{"formula": "elementary reaction Ru(acac)3(ads) → Ru(CH3C(O)CHC(CH2)O)(acac)2(ads) + H(ads) on the Ru(0001) surface", "case": "acac: acetylacetonate", "xc": "optB88-vdW//rev-vdW-DF2", "remark": "the same calculation in rev-vdW-DF2 missed its lab check; an adsorbed state has a lower form, perhaps behind a barrier", "ETS − EIS, with the adsorbed reactant as initial state [eV]": 0.19}
{"formula": "detachment of CH2CHCH2 from surface-bound Al(CH2CHCH2), with both CH2CHCH2 and Al staying adsorbed, on Al/Ir-terminated IrAl(110)", "xc": "r2SCAN+rVV10//rev-vdW-DF2", "remark": "the same calculation in rev-vdW-DF2 missed its lab check", "ETS − EIS, with the adsorbed reactant as initial state [eV]": 0.74}
{"formula": "SiBrN(CH3)2* → N(CH3)2* + SiBr* on the Si-terminated TiSi(210) surface (b < c < a)", "xc": "RPBE//rev-vdW-DF2", "ETS − EIS, with the adsorbed reactant as initial state [eV]": 0.85}
{"formula": "SiH3SiH2* → SiH3* + SiH2* on Si-terminated NbSi2(10-12)", "xc": "rev-vdW-DF2", "remark": "this method missed its lab check; the surface itself rearranges; the barrier may be far too high, as the path may not begin at the reactant's lowest pose", "ETS − EIS, with the adsorbed reactant as initial state [eV]": 0.84}
{"formula": "CCHCHCHC* → CHCHC* + CHC* on Al-terminated Al3Ta(110)", "xc": "r2SCAN+rVV10//rev-vdW-DF2", "remark": "the same calculation in rev-vdW-DF2 missed its lab check", "ETS − EIS, with the adsorbed reactant as initial state [eV]": 1.72}
{"formula": "*SiBrI3 → *SiI3 + *Br on t-MoSi2(112) (tetragonal phase, Si-terminated)", "xc": "rev-vdW-DF2", "remark": "this method missed its lab check", "ETS − EIS, with the adsorbed reactant as initial state [eV]": 0.21, "energy of the activated complex relative to the reactant in the gas phase [eV]": -0.63}
{"formula": "C2H5* dissociation into CH3CH* and H* on the Si-terminated C49-TiSi2(021) surface (a < c < b)", "xc": "optB88-vdW//rev-vdW-DF2", "remark": "the same calculation in rev-vdW-DF2 missed its lab check", "ETS − EIS, with the adsorbed reactant as initial state [eV]": 0.96}
{"formula": "the reaction Mo(cyclo[CCHCHCHCH])(Cp)* → Mo(Cp)* + cyclo[CCHCHCHCH]* on Mo(321)", "xc": "optB88-vdW//rev-vdW-DF2", "remark": "the same calculation in rev-vdW-DF2 missed its lab check", "ETS − EIS, with the adsorbed reactant as initial state [eV]": 0.34}
{"formula": "decomposition of adsorbed CH2C to adsorbed CH2 and adsorbed atomic carbon on Si-terminated TaSi2(10-12)", "xc": "RPBE//rev-vdW-DF2", "ETS − EIS, with the adsorbed reactant as initial state [eV]": 1.16}
{"formula": "reaction Al(acac)* → Al* + acac* on Al-terminated θ-CuAl2(001)", "case": "acac: acetylacetonate", "xc": "r2SCAN+rVV10//rev-vdW-DF2", "remark": "the same calculation in rev-vdW-DF2 missed its lab check; the surface itself rearranges; DFT didn't follow the whole path", "ETS − EIS, with the adsorbed reactant as initial state [eV]": 0.76}
{"formula": "reaction Mo(N(CH3)2)2(NH)* → Mo(N(CH3)2)(NH)* + N(CH3)2* on Mo/N-terminated β-Mo2N(001)", "xc": "RPBE//rev-vdW-DF2", "remark": "only an estimate, as no saddle converged", "ETS − EIS, with the adsorbed reactant as initial state [eV]": 0.62}
{"formula": "dissociation of adsorbed CH2CH2CH2C into adsorbed CHCH2CH2C and H on Ir(211)", "xc": "optB88-vdW//rev-vdW-DF2", "remark": "the same calculation in rev-vdW-DF2 missed its lab check", "ETS − EIS, with the adsorbed reactant as initial state [eV]": 0.28}
{"formula": "dissociation of adsorbed CH3CH(CH3)NCHCNC(CH2)CH3 into adsorbed CH3CH(CH3)NCHCNC(CH2)CH2 and H on Ni(111)", "xc": "rev-vdW-DF2", "remark": "this method missed its lab check", "ETS − EIS, with the adsorbed reactant as initial state [eV]": 0.54}
{"formula": "splitting of molecularly adsorbed Si2 into 2 Si adatoms on Al/Sc-terminated Al3Sc(111)", "xc": "optB88-vdW//rev-vdW-DF2", "remark": "the same calculation in rev-vdW-DF2 missed its lab check; the saddle has no imaginary mode on a rigid slab; the barrier may be too low, as DFT didn't follow the whole path", "ETS − EIS, with the adsorbed reactant as initial state [eV]": 0.15}
{"formula": "transfer of SiCl3 from adsorbed cyclo[C(CH2CH3)(SiCl3)CHCHCHCH] to the (Ni,Si)-terminated (111) face of NiSi to leave an adsorbed EtCp ligand", "xc": "rev-vdW-DF2", "remark": "this method missed its lab check; a lower path, on which other bonds change too, may exist", "ETS − EIS, with the adsorbed reactant as initial state [eV]": 1.82, "energy of the activated complex relative to the reactant in the gas phase [eV]": 0.04}
{"formula": "ZnCl* → Zn* + Cl* on Rh(111)", "xc": "rev-vdW-DF2", "remark": "this method missed its lab check", "ETS − EIS, with the adsorbed reactant as initial state [eV]": 0.18}